GGA-PBEsol gives the (11-20) surface of CaSb (P63/mmc) (14.2 Å film) (remark: doubtful: the k-mesh, or the interpolation on it, may be too coarse) a surface energy of 0.6 J/m².

r2SCAN meta-GGA predicts that the (001) facet of NbTiSc2Ge2 (P-4m2, #115) (7.3-Å-thick slab) has a surface energy of 1.0 J/m².

GGA-PBEsol predicts that the (11-20) facet of Ni2Co3Ir (P3m1, #156) (3.8-Å-thick slab) has a surface energy of 2.8 J/m².

r²SCAN+SOC gives the (100) facet of CuPdPtHf (I-4m2, #119) (7.9-Å-thick slab) a surface energy of 2.2 J/m².

WC gives the (10-11) facet of Zr3Y (P63/mmc, #194) (7.7-Å-thick slab) (remark: doubtful: it includes the strain energy of another functional's geometry) a surface energy of 1.6 J/m².

SOGGA gives the (100) facet of AlMn2Si (I4/mmm, #139) (5.6-Å-thick slab) (remark: doubtful: it includes the strain energy of another functional's geometry) a surface energy of 2.2 J/m².

SCAN+rVV10 predicts that the (010) surface of HfZr2Rh3 (Immm) (8.7 Å film) (remark: doubtful: it includes the strain energy of another functional's geometry) has a surface energy of 2.4 J/m².

r2SCAN meta-GGA predicts that the (001) facet of In5Cu2Sr (C2/m, #12) (12.1-Å-thick slab) has a surface energy of 0.7 J/m².

MACE-MPA-0 (machine-learned potential) gives the (001) facet of IrMg2Ca (Cmcm, #63) (12.0-Å-thick slab) a surface energy of 0.8 J/m².

r²SCAN+SOC predicts that the (100) facet of Cu9Ag (Cmmm, #65) (5.5-Å-thick slab) (remark: doubtful: it includes the strain energy of another functional's geometry) has a surface energy of 1.6 J/m².

MACE-MPA-0 (machine-learned potential) predicts that the (110) surface of Rh2CoSe6 (C2/m) (14.3 Å film) has a surface energy of 0.8 J/m².

HSE06 hybrid DFT gives the (110) facet of Mn3Cd2O8 (C2/m, #12) (10.0-Å-thick slab) (remark: not the ground state) a surface energy of 1.1 J/m².

MACE-MPA-0 (machine-learned potential) gives the (101) facet of Zn4Cu2La (I4/mmm, #139) (12.1-Å-thick slab) a surface energy of 1.0 J/m².

GGA-PBEsol predicts that the (110) facet of PdY2Ca (P4/mmm, #123) (10.0-Å-thick slab) has a surface energy of 0.8 J/m².

HSE06 hybrid DFT gives the (110) facet of half-Heusler PdMgSb (19.9-Å-thick slab) (remark: doubtful: it includes the strain energy of another functional's geometry) a surface energy of 0.9 J/m².

HISS gives the (110) facet of full-Heusler SnPd2Hf (11.5-Å-thick slab) (remark: doubtful: it includes the strain energy of another functional's geometry) a surface energy of 1.5 J/m².

HSE06 hybrid DFT gives the (010) facet of ordered Hg0.25Zn0.75Te (Cm, #8) (4.4-Å-thick slab) a surface energy of 0.2 J/m².

PET-OMat-S (machine-learned potential) predicts that the (110) facet of NiPdCoFe (P4mm, #99) (3.6-Å-thick slab) has a surface energy of 2.0 J/m².

PET-OMat-S (machine-learned potential) gives the (11-20) facet of Zn2CuPdBa4 (P-6m2, #187) (6.7-Å-thick slab) a surface energy of 0.4 J/m².

CHGNet 0.3.0 (machine-learned potential) predicts that the (001) facet of Pt4Co3Fe2 (C2/m, #12) (7.5-Å-thick slab) has a surface energy of 1.3 J/m².

r2SCAN meta-GGA gives the (110) facet of NiCo2Rh (P4mm, #99) (7.2-Å-thick slab) a surface energy of 2.3 J/m².

HSE06 hybrid DFT predicts that the (010) facet of ZnLa2Ca (Immm, #71) (10.8-Å-thick slab) (remark: doubtful: it includes the strain energy of another functional's geometry) has a surface energy of 0.6 J/m².

r2SCAN meta-GGA predicts that the (0001) surface of D024 ZrPt3 (P63/mmc) (16.2 Å film) has a surface energy of 2.0 J/m².

GGA-PBEsol predicts that the (100) facet of Pd2Pt2Sr2P3 (I-4m2, #119) (4.2-Å-thick slab) has a surface energy of 1.3 J/m².